First-principles data

| Crystal | Symmetry | Method | Remark | Magnetic moment [μB per atom] |
|---|---|---|---|---|
| BiMn2O6 | P-31m | r2SCAN+U | - | 0.00 |
| TiNb2S4 | Pnnm | GGA-PBEsol | - | 0.00 |
| ZrCo4Ge2 | P4_2/mnm | GGA-PBEsol | the magnetic order is undecided | 0.26 |
| V3O4 | P2/c | r2SCAN+U | - | 0.00 |
| YScVFe3 | P6_3mc | r²SCAN | - | 0.42 |
| LuScAl2O6 | Pmc2_1 | r²SCAN | - | 0.00 |
| RbPaS3 | I4/mcm | HSEsol | - | 0.00 |
| SbI5Cl4 | P1 | optB86b-vdW | - | 0.00 |
| BiAsS3 | P21/m | r2SCAN+rVV10 | - | 0.00 |
| Li2RuWO6 | P1 | r2SCAN+U | - | 0.00 |
| Ga2TaSe5 | C2 | r2SCAN+rVV10 | - | 0.00 |
| BaNi2Cl6 | Fd-3m | r2SCAN+U | - | 0.00 |
| LaCu3O6 | P4/mmm | r²SCAN | - | 0.00 |
| Bi2Se5 | Pmmn | r2SCAN+D4 | - | 0.00 |
| La2ZnS4 | P21/m | r2SCAN+rVV10 | - | 0.00 |
| LaMn3Au2 | P6/mmm | r²SCAN | the magnetic order is undecided | 0.00 |
| Ge2SiS6 | I2_12_12_1 | r2SCAN+rVV10 | - | 0.00 |
| YMo2N5 | P42_12 | r²SCAN | - | 0.00 |
| V2SiO4 | Fddd | r2SCAN+U | - | 0.00 |
| AgCrF7 | P2_1/c | r2SCAN+U+rVV10 | the magnetic order is undecided | 0.00 |
| Pt4CuSb3 | C2 | r2SCAN+rVV10 | - | 0.00 |
| Bi2Se3 | R-3c | r2SCAN+D4 | - | 0.00 |
| AgGaSn2Bi4 | P2_1/m | r2SCAN+rVV10 | - | 0.00 |
| Ga3CrTe6 | P21/m | r2SCAN+rVV10 | the magnetic order is undecided | 0.31 |